Computed values

At the DFT (r2SCAN) level, polar orthorhombic (Pca21) Hf0.5Zr0.5O2 with Be on 3.12% of the cation sites and compensating vacancies on 1.56% of the O sites ((111) film at -2% biaxial strain, one quasi-random Zr16Hf15BeO63 cell) (remark: not checked against measurements) shows a one third of the trace of the static dielectric tensor at fixed strain of 24.7, a low-frequency dielectric constant along the growth direction at constant strain of 24.3, an orientationally averaged ε∞ of 4.82, a static dielectric constant along the long a axis at fixed strain of 22.1, a constant-strain static dielectric constant, b-axis component of 24.9 and an εcc(0) at fixed strain, c being the polar axis of 27.0.
At the hybrid DFT (HSE06) level, tetragonal ZrO2 in P42/nmc with La at 6.25% and Ti at 3.12% of the cation sites and O vacancies at 1.56% of the O sites for charge neutrality (0 GPa, Zr29La2TiO63 quasirandom supercell, single configuration) (remark: the same calculation in r2SCAN+rVV10 missed its lab check; the tetragonal cell is distorted, and is tetragonal only on average) shows a one third of the trace of the static dielectric tensor at fixed strain of 41.5, a lowest principal static dielectric constant at constant strain of 23.0, an intermediate principal component of the static permittivity tensor (clamped) of 46.6 and a largest principal static εr at constant strain of 55.0.
According to r²SCAN+rVV10, polar orthorhombic (Pca21) Hf0.5Zr0.5O2 with Al on 6.25% of the cation sites and compensating vacancies on 1.56% of the O sites (stress-free, one quasi-random Hf15Zr15Al2O63 cell) has a one third of the trace of the static dielectric tensor at fixed strain of 25.3, a static dielectric constant along the long a axis at fixed strain of 20.1, a constant-strain static dielectric constant, b-axis component of 25.6 and an εcc(0) at fixed strain, c being the polar axis of 30.2.
According to DFT (r2SCAN), (Gd, Ta) co-doped monoclinic Hf0.5Zr0.5O2 (P21/c) with 12.5% Gd and 12.5% Ta on the cation sites (0 GPa, Hf12Zr12Gd4Ta4O64 quasirandom supercell, single configuration) has a one third of the trace of the static dielectric tensor at fixed strain of 20.2, a lowest principal static dielectric constant at constant strain of 16.2, an intermediate principal component of the static permittivity tensor (clamped) of 21.1 and a largest principal static εr at constant strain of 23.1.
According to DFT (PBEsol), tetragonal (P42/nmc) HfO2 co-doped with 6.25 at.% La and 6.25 at.% Nb (cation basis) (0% biaxial strain relative to the polar phase's (001) plane, lowest-energy orientation for this phase, one Hf28La2Nb2O64 SQS cell) (remark: the same calculation in r2SCAN+rVV10 missed its lab check; the tetragonal cell is distorted, and is tetragonal only on average) has a one third of the trace of the static dielectric tensor at fixed strain of 48.7, a static relative permittivity perpendicular to the film plane, strain held fixed, 4-fold axis lying in the plane of 65.4, a lowest principal static dielectric constant at constant strain of 21.0, an intermediate principal component of the static permittivity tensor (clamped) of 55.3 and a largest principal static εr at constant strain of 69.8.
According to DFT (LDA), NaTaO3 crystallized in a perovskite lattice (monodomain Pnma phase, (001) film biaxially strained by -1%, pseudocubic setting with a ≤ b, fixed-strain response at 0 K) (remark: the same calculation in r2SCAN+rVV10 missed its lab check; the soft mode is very sensitive to the pseudopotentials) has a mean zero-frequency dielectric permittivity ε(0) of 113, a static dielectric constant perpendicular to the film of 171, a static dielectric tensor component εaa of 83.6, a static permittivity εb of 83.6 and a static dielectric constant along c of 171.
At the DFT (LDA) level, tetragonal (P42/nmc) Hf0.5Zr0.5O2 co-doped with 12.5 at.% Gd and 12.5 at.% Nb (cation basis) (0 GPa, Hf12Zr12Gd4Nb4O64 quasirandom supercell, single configuration) (remark: the same calculation in r2SCAN+rVV10 missed its lab check) shows a one third of the trace of the static dielectric tensor at fixed strain of 35.2, a lowest principal static dielectric constant at constant strain of 24.6, an intermediate principal component of the static permittivity tensor (clamped) of 38.8 and a largest principal static εr at constant strain of 42.1.
According to r²SCAN+rVV10 with PBEsol's Born charges and ε∞, rutile TiO2 with 2 N for O and 1 O vacancy in 8 formula units (lowest arrangement found, stress-free, space group Imm2, the ideal rutile cell's axes a ≤ b, single domain at 0 K and fixed strain) (remark: this method missed its lab check; undoped rutile TiO2 comes out much too soft) has a mean zero-frequency dielectric permittivity ε(0) of 67.5, a static dielectric tensor component εaa of 57.5, a static permittivity εb of 57.5 and a static dielectric constant along c of 87.6.